First-principles data

Crystal & Space group & System & Theory & Remark & Result \\
\hline
pseudomorphic Si0.5Ge0.5 on Si(001) & - & Si vacancy (charge -2; 0.7 Å into the Si0.5Ge0.5 from the interface; nearest its centre are Si at 1.7 Å, Ge at 2.0 Å and Si at 2.0 Å) in a stack & PBEsol on HSE06 geometries & atoms' shifts narrowly missed their lab check; one small model of the interface & initial-state Ge 2p binding-energy shift caused by the defect (one atom 4.4 Å from the defect's centre) -0.39 eV \\
ordered Hf0.5Zr0.5O2 & Pc, #7 & substitutional silver on the hafnium site (AgHf), polar orthorhombic phase, Hf and Zr in alternate (001) planes, charge +1, spin 1, about C1 symmetry, nucleus: O with 2 Hf at 2.09 to 2.13 Å, 1 O at 2.19 Å and 1 Zr at 2.20 Å, 6.3 Å from the atom with the most spin & HSE06 & a lower, rearranged state exists & isotropic ¹⁷O hyperfine coupling a -27.8 MHz; axial ¹⁷O hyperfine coupling b (A∥ = a + 2b) -29.1 MHz; quadrupole coupling eQVzz/h of ¹⁷O -4.93 MHz; field-gradient asymmetry η 0.13; net spin on the atom (in its Voronoi cell) 0.355 electrons; net s spin on the atom (in its PAW sphere) 0.009 electrons \\
aluminum nitride & - & gallium–vacancy complex (GaAl–VN), charge 0, spin 1/2, about C1 symmetry, nucleus: Al with 3 N at 1.89 to 1.91 Å, 2.96 Å from the atom with the most spin & HSE06 & - & quadrupole coupling eQVzz/h of ²⁷Al 10.2 MHz; field-gradient asymmetry η 0.25; net spin on the atom (in its Voronoi cell) 0.083 electrons; net s spin on the atom (in its PAW sphere) -0.003 electrons; net p spin on the atom (in its PAW sphere) 0.004 electrons; net d spin on the atom (in its PAW sphere) 0.012 electrons \\
bare (010) facet of the β polymorph of Ga2O3 & - & ordered monolayer of the phosphonic acid C8H19O3P (R-PO(OH)2 → RPO3H* + H*, R = octyl, H* on a surface anion), 4.37 molecules per nm², 3 per cell & BEEF-vdW on rev-vdW-DF2 geometries & this kind of calculation missed its lab check; such changes were mostly too negative; protons moved, so the layer isn't quite the equation's product & change in work function on coating (the step in the vacuum level, with no band bending) -1.06 eV \\
(111) surface of germanium with every outermost atom terminated by a single hydrogen atom & - & etch step (*Ge)GeF3 → *GeF + GeF2(g) (GeF2 leaving), 1.25 nm² cell & r2SCAN+rVV10 & its k-points omit Γ, so the gap may be too wide & lowest unoccupied level of the slab (after the step, with any gaseous product gone, relative to vacuum) -3.51 eV \\
Si4O5N2/Si(001) interface & - & N vacancy (charge 0; spin moment 1 μB; 1.6 Å into the amorphous Si4O5N2 from the interface; nearest its centre are Si at 1.4 Å, Si at 1.6 Å and O at 2.2 Å) in a stack & PBEsol on HSE06 geometries & atoms' shifts narrowly missed their lab check; one small model of the interface; the carrier is trapped on other atoms nearby & initial-state N 1s binding-energy shift caused by the defect (one atom 2.9 Å from the defect's centre, the 3rd highest in value of 3 sorts there) 0.01 eV; initial-state N 1s binding-energy shift caused by the defect (one atom 2.9 Å from the defect's centre, the 2nd highest in value of 3 sorts there) 0.20 eV; initial-state N 1s binding-energy shift caused by the defect (one atom 2.9 Å from the defect's centre, the highest in value of 3 sorts there) 0.40 eV; initial-state Si 2p binding-energy shift caused by the defect (one atom 3.0 Å from the defect's centre, the lower in value of 2 sorts there) -0.05 eV; initial-state Si 2p binding-energy shift caused by the defect (one atom 3.0 Å from the defect's centre, the higher in value of 2 sorts there) 0.06 eV; initial-state N 1s binding-energy shift caused by the defect (one atom 3.0 Å from the defect's centre) 0.18 eV \\
m-zirconium dioxide & - & substitutional sulfur on the oxygen site (SO), charge +1, spin 1/2, on the O site with 3 Zr at a mean 2.09 Å, about C1 symmetry, nucleus: O with 4 Zr at 2.18 to 2.28 Å, 2.86 Å from the atom with the most spin & r2SCAN on HSE06 geometries & this charge is never the stable one; in a test radical the isotropic part was over 25% off the all-electron value & isotropic ¹⁷O hyperfine coupling a -19.4 MHz; axial ¹⁷O hyperfine coupling b (A∥ = a + 2b) -7.83 MHz \\
C & Fd-3m & Mg on C's site next to O on C's site, charge +1, spin 3/2, about Cs symmetry, nucleus: Mg with 1 O at 1.72 Å and 10 C at 1.87 to 2.58 Å, part of the defect, 2.35 Å from the atom with the most spin & DD-PBE0 on HSE06 geometries & the ground state is unsure & quadrupole coupling eQVzz/h of ²⁵Mg -22.8 MHz; net spin on the atom (in its Voronoi cell) 0.132 electrons \\